First-principles data

compound & space group & case & functional & remark & result \\
\hline
La4Mg3 & Cmmm & - & r2SCAN+SOC & - & density of states within about 0.4 eV of the Fermi level 1.347 states/eV per atom \\
1T-niobium diselenide & P-3m1 & Re_{Nb}, substituted fraction x = 1/9 & HSE06 & - & density of states within about 0.4 eV of the Fermi level 0.336 states/eV per atom \\
Ag4Au4Pd & I4/mmm & - & r2SCAN & - & density of states within about 0.4 eV of the Fermi level 0.229 states/eV per atom \\
CaCu2Zn9 & P6/mmm & Al substituting for Zn (8-fold site), 1 in 27 & PBEsol & - & density of states within about 0.4 eV of the Fermi level 0.247 states/eV per atom \\
Sn2TaSSe5 & P3m1 & Ga_{Sn} (next to 6 Se), substituted fraction x = 1/8 & rVV10 & - & density of states within about 0.4 eV of the Fermi level 0.349 states/eV per atom \\
SnZn5La2 & P2_1/m & Ba_{La} (15-fold site), substituted fraction x = 1/8 & r2SCAN+rVV10 & - & density of states within about 0.4 eV of the Fermi level 0.456 states/eV per atom \\
Ru2SrNaO6 & Pmc2_1 & neutral v_{Na}, 40-atom supercell & r2SCAN & doubtful & density of states within about 0.4 eV of the Fermi level 0.295 states/eV per atom; spin polarisation near the Fermi level 17.42 %; net spin moment of the cell 20.36 μB \\
Mg3Au2Zn & P4/mmm & neutral Au vacancy, 24-atom cell & HSE06 & - & density of states within about 0.4 eV of the Fermi level 0.254 states/eV per atom \\
Ca5Bi3O12 & P-62m & neutral O vacancy (3-fold site), 40-atom cell & HSE06 & - & density of states within about 0.4 eV of the Fermi level 0.071 states/eV per atom \\
Cu4Sr3As4 & P-3m1 & neutral v_{Cu} (3-fold site), 33-atom supercell & HSE06 & - & density of states within about 0.4 eV of the Fermi level 0.358 states/eV per atom \\
GaIn2Mg5 & C2/m & neutral v_{Mg} (next to 4 Ga and 8 Mg), 32-atom supercell & r2SCAN+SOC & - & density of states within about 0.4 eV of the Fermi level 0.352 states/eV per atom \\
CuCoAc2O6 & C2/m & - & PBEsol & - & density of states within about 0.4 eV of the Fermi level 0.586 states/eV per atom; spin polarisation near the Fermi level -62.23 %; largest spin moment on one atom 1.038 μB \\
Zr5Ti3N4 & Pmm2 & neutral Ti-on-Zr antisite (site 3 of 4), 36-atom cell & HISS & - & density of states within about 0.4 eV of the Fermi level 0.381 states/eV per atom \\
Mo6NbTaTi & P312 & - & r2SCAN+rVV10 & - & density of states within about 0.4 eV of the Fermi level 0.678 states/eV per atom \\
GaAg14Ge & Amm2 & neutral O_{i}, 32-atom supercell & LDA & - & density of states within about 0.4 eV of the Fermi level 0.274 states/eV per atom \\
Sc3PtC & Imma & neutral Sc vacancy (13-fold site), 30-atom cell & PBEsol & doubtful: a label or description may not fit the structure that was computed & density of states within about 0.4 eV of the Fermi level 0.769 states/eV per atom \\
Sn2ReWS6Se2 & Cm & - & rev-vdW-DF2 & - & density of states within about 0.4 eV of the Fermi level 0.357 states/eV per atom; energy of mixing from SnWS3Se and SnReS3Se in the C2/m structure -1.197 meV/atom \\
Al2Pt7CaBa2 & R-3m & - & PBEsol & doubtful: it relaxed to a cell whose proportions differ from the given one's by over 8% & density of states within about 0.4 eV of the Fermi level 0.381 states/eV per atom \\
Cu2SbTe3 & Cc & - & r2SCAN+rVV10 & - & density of states within about 0.4 eV of the Fermi level 0.476 states/eV per atom \\
Al2Pd4Mg3 & P-3m1 & Ag_{Pd} (8-fold site), substituted fraction x = 1/16 & r2SCAN & - & density of states within about 0.4 eV of the Fermi level 0.344 states/eV per atom \\
PdBaSbO6 & P312 & neutral v_{O}, 27-atom supercell & HSE06 & - & density of states within about 0.4 eV of the Fermi level 0.353 states/eV per atom \\
Mg7Sb & P-6m2 & neutral v_{Mg} (site 3 of 3), 48-atom supercell & vdW-DF-cx & doubtful & density of states within about 0.4 eV of the Fermi level 0.429 states/eV per atom \\
Ta2RuPt & I4/mmm & - & r2SCAN+rVV10 & - & density of states within about 0.4 eV of the Fermi level 0.685 states/eV per atom \\
D0c AlPt3 & - & - & rMS-RPBEl & doubtful & density of states within about 0.4 eV of the Fermi level 0.546 states/eV per atom \\